Calculated properties

VTiCr4C4 (space group #12) | PBE | mean distance from the Ti site to its 6 nearest neighbours: 2.125 Å
Sr2HfTiO6 (space group C2/m) | PBE | mean distance from the Ti site to its 6 nearest neighbours: 1.983 Å
Hf3Ti3CN5 (space group P2/m) | PBEsol | mean distance from the Ti site to its 6 nearest neighbours: 2.172 Å
ordered TiSe1.25Te0.75 (space group #6) | r2SCAN+D3(BJ) | mean distance from the Ti site to its 6 nearest neighbours: 2.649 Å
PtTiSe4 (space group #10) | rVV10 | mean distance from the Ti site to its 6 nearest neighbours: 2.604 Å
TiNbTa4C4 (space group #12) | PBE | mean distance from the Ti site to its 6 nearest neighbours: 2.225 Å
Ge3TiO8 (space group #12) | r²SCAN | mean distance from the Ti site to its 6 nearest neighbours: 1.950 Å
TiCdSi2O7 (space group #5) | PBE | mean distance from the Ti site to its 6 nearest neighbours: 1.988 Å